| Compound | Space group | Functional | Net magnetic moment [μB per atom] |
|---|---|---|---|
| NaPd3H2 | Cmmm | DFT (LDA) | 0.00 |
| Cu2ZnGeSe2S2 | Pmn21 | DFT-r2SCAN | 0.00 |
| Sr3SnS4 | Cmmm | r2SCAN+rVV10 | 0.00 |
| Ti2VPt5 | Ibam | DFT-r2SCAN | 0.00 |
| Li4BaSb2 | R-3m | r2SCAN+rVV10 | 0.00 |
| Sc2Cu2In | P4/mbm | r2SCAN+rVV10 | 0.00 |
| ZnSnAsP | #24 | r2SCAN+rVV10 | 0.00 |
| Pt2Si | I4/mmm | DFT-r2SCAN | 0.00 |
| TiWN2 | P4/mmm | DFT-r2SCAN | 0.00 |
| CaGdO2 | #166 | DFT-r2SCAN | 0.00 |
| LaBiF6 | #38 | r2SCAN+rVV10 | 0.00 |
| MgZnS2 | #115 | DFT-r2SCAN | 0.00 |